Calculations on the V(P)–N(P) complex in cubic gallium phosphide (charge 0, spin 1/2, about C1 symmetry, nucleus: Ga with 3 P at 2.38 to 2.48 Å, 3.94 Å from the atom with the most spin) with PBEsol on HSE06 geometries (remark: this charge is never the stable one) yield a net spin on the atom (in its Voronoi cell) of 0.065 electrons. Calculations on polar orthorhombic (Pca21) Hf0.5Zr0.5O2 with Sr on 3.12% of the cation sites and compensating vacancies on 1.56% of the O sites ((111) film at 0% biaxial strain, one quasi-random Zr16Hf15SrO63 cell, uniform polarization reversal through the tetragonal structure) with DFT (LDA) (remark: the same calculation in r2SCAN+rVV10 missed its lab check; real films switch at far lower fields) yield an intrinsic coercive field from the path's steepest slope (forward) of 10.1 MV/cm and an intrinsic coercive field from the path's steepest slope (backward) of 7.9 MV/cm. With DFT-HSE06, we obtain for Ir(Al) in α-alumina [R-3c] (charge +2, spin 1, about C1 symmetry, nucleus: Al with 6 O at 1.81 to 2.04 Å, 2.89 Å from the atom with the most spin) (remark: the isotropic part lacks core polarization) a principal ²⁷Al hyperfine value (smallest in size) of 5.83 MHz, a principal ²⁷Al hyperfine value (middle in size) of 6.00 MHz and a principal ²⁷Al hyperfine value (largest in size) of 9.42 MHz. With DFT-HSE06, we obtain for ferroelectric orthorhombic HfO2 (space group Pca21) with 1.56% of the anion sites occupied by S (stress-free, Hf32O63S cell, single domain, axis 1 the long one and 3 along the polarization as counted from fluorite) (remark: not checked against measurements) a piezoelectric constant e33 of -1.43 C/m², a piezoelectric constant e31 of -1.85 C/m², a piezoelectric constant e32 of -1.46 C/m², a piezoelectric constant e15 of -0.31 C/m² and a piezoelectric constant e24 of 0.57 C/m². With HSE06 ΔSCF on r²SCAN+rVV10 geometries, we obtain for a Cl atom (bonded to Al, and to Ga of the surface; one of 2 alike) of intact adsorbed AlCl3 on bare (10-10) face of GaN (coverage 1.01 per nm²) (remark: not checked against measurements; at best metastable, as a reacted form is lower) a core-level Cl 2p3/2 binding-energy shift (relative to Cl bonded to Al in gaseous AlCl3) of -2.47 eV. Calculations on a Ga atom (bonded to 5 O; 3.08 Å from the defect) at interstitial H (charge -1; as H on metal; nearest metals Zn at 1.7 Å, Ga at 1.7 Å, Zn at 2.8 Å, Ga at 3.1 Å and Ga at 3.1 Å) in amorphous Ga-Zn-O with Ga:Zn = 5:1 with LAK on r²SCAN geometries (remark: such values missed their lab check; a learned potential made the glass; usually not the lowest form at this charge) yield a quadrupole coupling C_Q of ⁷¹Ga of -17.9 MHz. With harmonic transition-state theory on rev-vdW-DF2, we obtain for the reaction Ir(EtCp)(chd)* → Ir(chd)* + (EtCp)* on Ir(111) precovered with 5.0 O per nm² (1.61 nm² cell, chd: 1,3-cyclohexadiene) (remark: this method missed its lab check on clean surfaces' barriers; an adsorbed state may be short-lived; DFT didn't follow the whole path; may be too fast, as any rise to the separated fragments isn't counted) a log10 of the forward rate constant in s⁻¹ (200 °C) of 3.1, a log10 of the forward rate constant in s⁻¹ (300 °C) of 4.6 and a log10 of the forward rate constant in s⁻¹ (400 °C) of 5.6. With rev-vdW-DF2, we obtain for an ordered monolayer of the phosphonic acid C2H7O3P (R-PO(OH)2 → RPO3H* + ½ H2, R = ethyl) on clean Ag(111) (4.63 molecules per nm², 1 per cell) (remark: this kind of calculation missed its lab check) a monolayer thickness (from the uncoated surface's top atom to the molecules', not counting H) of 5.1 Å. Calculations on an O atom (bonded to 1 In and 2 Ga; 2.71 Å from the defect) at an O vacancy (charge +2; the missing O was bonded to 2 In, 1 Ga and 1 Zn; nearest metals In at 2.3 Å, In at 2.5 Å, Ga at 2.5 Å, Zn at 2.5 Å and In at 3.3 Å) in amorphous indium gallium zinc oxide with an atomic ratio of In:Ga:Zn = 1:2:1 with DFT-r2SCAN (remark: not checked against measurements; a learned potential made the glass; without the cell's charged background, about 0.2 eV higher per unit of positive charge; with the core hole its sign may differ) yield an initial-state O 1s binding-energy shift (relative to its element's mean in the defect-free film) of 0.56 eV and an initial-state O 1s binding-energy shift (relative to the same atom without the defect) of 0.48 eV. Calculations on AlAs (F-43m) with C replacing 3.12% of the Al atoms (6.8×10²⁰ cm⁻³) (periodic array of neutral dopants, at the undoped r2SCAN lattice, no spin-orbit coupling) with TASK on r²SCAN geometries (remark: not checked against measurements) yield a theoretical change in the band gap on doping (between the host-like band edges) of -0.061 eV. With CCSD(T)//ωB97X-D3(BJ), we obtain for the gas-phase DEA channel AlCl(NiPr2) + e⁻ → AlCl + NiPr2⁻ (remark: not checked against measurements) a thermochemical threshold energy at 0 K of 1.04 eV. With r²SCAN on HSE06 geometries, we obtain for W(Si) in 3C-silicon carbide [F-43m] (3C polytype, charge 0, spin 1, about Td symmetry, nucleus: Si with 4 C at 1.88 to 1.89 Å, 6.18 Å from the atom with the most spin, mean of 12 alike) a net spin on the atom (in its Voronoi cell) of 0.002 electrons. Calculations on an O atom (bonded to 4 Zn; 2.91 Å from the defect) at an O vacancy holding two H (charge +2; as one H on metal and a hydroxyl; the missing O was bonded to 4 Zn; nearest metals Zn at 1.9 Å, Zn at 2.0 Å, Zn at 2.4 Å, Zn at 2.7 Å and Zn at 3.5 Å) in amorphous Ga-Zn-O with Ga:Zn = 1:5 with HSE06 on r²SCAN geometries (remark: such values missed their lab check; a learned potential made the glass; the sign means little, as η is near 1) yield a quadrupole coupling C_Q of ¹⁷O of -2.43 MHz. Calculations on an Al atom (bonded to 1 Cl at 2.24 Å and 8 Ti at 2.66 to 3.20 Å; bonded to the added Cl; 0.3 Å into the electrode from the electrode's outer plane) at Cl on O's site (1.9 Å into the amorphous HfO2 from the electrode's outer plane) in a stack of Ti3AlC(001)/amorphous HfO2/Ti3AlC(001) with DFT-r2SCAN (remark: one small model of the interface; the stack's own moments are left out) yield a Bader charge of Al (ground state) of -0.54 e. Calculations on an O atom (bonded to 1 Ga and 3 Zn; to 1 Ga and 2 Zn without the defect; 2.69 Å from the defect) at interstitial H (charge -1; as H on metal; nearest metals Zn at 1.9 Å, In at 1.9 Å, Zn at 2.2 Å, Zn at 2.5 Å and Zn at 3.2 Å) in amorphous indium gallium zinc oxide with an atomic ratio of In:Ga:Zn = 1:1:4 with HSE06 on r²SCAN geometries (remark: such values missed their lab check; a learned potential made the glass; usually not the lowest form at this charge; includes a lasting rearrangement of the glass) yield a quadrupole coupling C_Q of ¹⁷O of 3.87 MHz. With RPBE on r²SCAN geometries, we obtain for Zn dissolved in iridium monosilicide [Pnma] (rich limits set by the pure elements or spontaneous vacancies, ignoring other compounds) (remark: the same calculation in r2SCAN missed its lab check) an equilibrium activation energy of diffusion by Si vacancies, from its most stable site (Ir-rich) of 2.62 eV and an equilibrium activation energy of diffusion by Si vacancies, from its most stable site (Si-rich) of 5.98 eV.